DFT results

CeHf3O8 in P-1, p-type transport / HSE06 + SOC / peak relaxation-time-normalized power factor at 900 K 18 ×10¹⁰ W/(m K² s)
Na3H5Se4O16 in P-1, p-type transport / HSE06 + SOC (remark: The holes are so heavy that they may hop rather than move in bands, which the calculation assumes) / peak relaxation-time-normalized power factor at 900 K 5.4 ×10¹⁰ W/(m K² s)
HfSiSe in P4/nmm, p-type transport / r2SCAN + SOC (remark: The undoped crystal's own electrons and holes change the coefficient by 10 μV/K or more up to 10²¹ per cm³ at 300 K, up to 10²¹ at 600 K and up to 10²¹ at 900 K, and the second set's often at heavier doping and lower temperature too. Those values, of which some even have their sign reversed, hang on the overlap, and on giving electrons and holes the same relaxation time. r2SCAN can close a real gap. HSE06 gives these bands no gap) / peak relaxation-time-normalized power factor at 600 K 0.53 ×10¹⁰ W/(m K² s)
10H-ZnS, electron carriers / HSE06 + SOC / peak relaxation-time-normalized power factor at 600 K 4.8 ×10¹⁰ W/(m K² s) / peak relaxation-time-normalized power factor at 900 K 8.7 ×10¹⁰ W/(m K² s)
Cd5Te4Se in P3m1, p-type transport / r2SCAN + SOC (remark: The undoped crystal's own electrons and holes change the coefficient by 10 μV/K or more up to 10¹⁹ per cm³ at 900 K, and the second set's often at heavier doping and lower temperature too. Those values hang on the gap, and on giving electrons and holes the same relaxation time. r2SCAN usually makes a gap too narrow. HSE06 gives these bands a gap of 0.89 eV) / maximum S²σ/τ at 300 K for abs(S) ≥ 100 μV/K 1.2 ×10¹⁰ W/(m K² s) / maximum S²σ/τ at 600 K for abs(S) ≥ 100 μV/K 9.3 ×10¹⁰ W/(m K² s)
anti-K2NiF4-type Ba4As2O, p-type transport / r2SCAN + SOC (remark: The undoped crystal's own electrons and holes change the coefficient by 10 μV/K or more up to 10¹⁸ per cm³ at 900 K, and the second set's often at heavier doping and lower temperature too. Those values hang on the gap, and on giving electrons and holes the same relaxation time. r2SCAN usually makes a gap too narrow. HSE06 gives these bands a gap of 1.13 eV) / maximum S²σ/τ at 300 K for abs(S) ≥ 100 μV/K 4.0 ×10¹⁰ W/(m K² s)
ZnGeAs2 in P-4m2, holes / HSE06 + SOC / peak relaxation-time-normalized power factor at 300 K 7.1 ×10¹⁰ W/(m K² s) / peak relaxation-time-normalized power factor at 600 K 27 ×10¹⁰ W/(m K² s) / peak relaxation-time-normalized power factor at 900 K 58 ×10¹⁰ W/(m K² s)
PtGeSeS2 in C2/m, electron carriers / r2SCAN + SOC / peak relaxation-time-normalized power factor at 300 K 8.1 ×10¹⁰ W/(m K² s) / peak relaxation-time-normalized power factor at 900 K 38 ×10¹⁰ W/(m K² s)
SrLaAuS3 in Cmcm, p-type transport / r2SCAN + SOC / peak relaxation-time-normalized power factor at 300 K 7.3 ×10¹⁰ W/(m K² s)
AgC2N3 in P3_121, p-type transport / r2SCAN + SOC / peak relaxation-time-normalized power factor at 300 K 11 ×10¹⁰ W/(m K² s) / peak relaxation-time-normalized power factor at 600 K 18 ×10¹⁰ W/(m K² s) / peak relaxation-time-normalized power factor at 900 K 19 ×10¹⁰ W/(m K² s)
Ba2Ni3O8 in C2/m, holes / HSE06 + SOC / peak relaxation-time-normalized power factor at 300 K 11 ×10¹⁰ W/(m K² s) / peak relaxation-time-normalized power factor at 600 K 15 ×10¹⁰ W/(m K² s) / peak relaxation-time-normalized power factor at 900 K 16 ×10¹⁰ W/(m K² s)
CdZn4Se5 in R3m, p-type transport / r2SCAN + SOC / peak relaxation-time-normalized power factor at 600 K 8.9 ×10¹⁰ W/(m K² s) / peak relaxation-time-normalized power factor at 900 K 20 ×10¹⁰ W/(m K² s)
Sb2Se2S in R-3m, p-type transport / r2SCAN + SOC (remark: The undoped crystal's own electrons and holes change the coefficient by 10 μV/K or more up to 10¹⁸ per cm³ at 300 K, up to 10¹⁹ at 600 K and up to 10²⁰ at 900 K, and the second set's often at heavier doping and lower temperature too. Those values hang on the gap, and on giving electrons and holes the same relaxation time. r2SCAN usually makes a gap too narrow. HSE06 gives these bands a gap of 0.18 eV) / maximum S²σ/τ at 300 K for abs(S) ≥ 100 μV/K 16 ×10¹⁰ W/(m K² s)
Bi2Ge2Se5 in P-3m1, p-type transport / r2SCAN + SOC (remark: The undoped crystal's own electrons and holes change the coefficient by 10 μV/K or more up to 10¹⁹ per cm³ at 600 K and up to 10²⁰ at 900 K, and the second set's often at heavier doping and lower temperature too. Those values hang on the gap, and on giving electrons and holes the same relaxation time. r2SCAN usually makes a gap too narrow. HSE06 gives these bands a gap of 0.39 eV) / peak relaxation-time-normalized power factor at 300 K 28 ×10¹⁰ W/(m K² s) / peak relaxation-time-normalized power factor at 600 K 61 ×10¹⁰ W/(m K² s) / peak relaxation-time-normalized power factor at 900 K 76 ×10¹⁰ W/(m K² s)
Ba3SrSi2 in Pmc21, electrons / r2SCAN + SOC (remark: The undoped crystal's own electrons and holes change the coefficient by 10 μV/K or more up to 10¹⁸ per cm³ at 600 K and up to 10¹⁹ at 900 K, and the second set's often at heavier doping and lower temperature too. Those values hang on the gap, and on giving electrons and holes the same relaxation time. r2SCAN usually makes a gap too narrow. HSE06 gives these bands a gap of 0.60 eV) / peak relaxation-time-normalized power factor at 600 K 12 ×10¹⁰ W/(m K² s)
Ti3GaC2 in P63/mmc, holes / r2SCAN + SOC (remark: The undoped crystal's own electrons and holes change the coefficient by 10 μV/K or more up to 10²¹ per cm³ at 300 K, up to 10²¹ at 600 K and up to 10²¹ at 900 K, and the second set's often at heavier doping and lower temperature too. Those values hang on the overlap, and on giving electrons and holes the same relaxation time. r2SCAN can close a real gap. HSE06 gives these bands no gap) / peak relaxation-time-normalized power factor at 300 K 4.0 ×10¹⁰ W/(m K² s) / peak relaxation-time-normalized power factor at 600 K 12 ×10¹⁰ W/(m K² s) / peak relaxation-time-normalized power factor at 900 K 18 ×10¹⁰ W/(m K² s)
YAg2ScO4 in P-3m1, electrons / HSE06 + SOC / peak relaxation-time-normalized power factor at 600 K 12 ×10¹⁰ W/(m K² s) / peak relaxation-time-normalized power factor at 900 K 26 ×10¹⁰ W/(m K² s)
Bi2Sn5S8 in P-3m1, holes / HSE06 + SOC / peak relaxation-time-normalized power factor at 300 K 4.3 ×10¹⁰ W/(m K² s) / peak relaxation-time-normalized power factor at 600 K 12 ×10¹⁰ W/(m K² s) / peak relaxation-time-normalized power factor at 900 K 19 ×10¹⁰ W/(m K² s)
BaSrAuN in Cmcm, electrons / r2SCAN + SOC (remark: The undoped crystal's own electrons and holes change the coefficient by 10 μV/K or more up to 10¹⁸ per cm³ at 300 K, up to 10²⁰ at 600 K and up to 10²⁰ at 900 K, and the second set's often at heavier doping and lower temperature too. Those values hang on the gap, and on giving electrons and holes the same relaxation time. r2SCAN usually makes a gap too narrow) / maximum S²σ/τ at 900 K for abs(S) ≥ 100 μV/K 21 ×10¹⁰ W/(m K² s)
X2-Sc2SiO5 in C2/c, holes / r2SCAN + SOC / peak relaxation-time-normalized power factor at 600 K 13 ×10¹⁰ W/(m K² s) / peak relaxation-time-normalized power factor at 900 K 15 ×10¹⁰ W/(m K² s)
W3MoSe4S4 in P-6m2, electron carriers / HSE06 + SOC / maximum S²σ/τ at 600 K for abs(S) ≥ 100 μV/K 18 ×10¹⁰ W/(m K² s) / maximum S²σ/τ at 900 K for abs(S) ≥ 100 μV/K 36 ×10¹⁰ W/(m K² s)
SrGeO3 in P-1, p-type transport / r2SCAN + SOC (remark: The holes are so heavy that they may hop rather than move in bands, which the calculation assumes) / peak relaxation-time-normalized power factor at 600 K 6.0 ×10¹⁰ W/(m K² s) / peak relaxation-time-normalized power factor at 900 K 5.7 ×10¹⁰ W/(m K² s)
Bi2TeI in R-3m, p-type transport / HSE06 + SOC / peak relaxation-time-normalized power factor at 300 K 5.0 ×10¹⁰ W/(m K² s) / peak relaxation-time-normalized power factor at 600 K 4.4 ×10¹⁰ W/(m K² s) / peak relaxation-time-normalized power factor at 900 K 3.9 ×10¹⁰ W/(m K² s)
La3AgGeS7 in P6_3, electron carriers / HSE06 + SOC / peak relaxation-time-normalized power factor at 900 K 19 ×10¹⁰ W/(m K² s)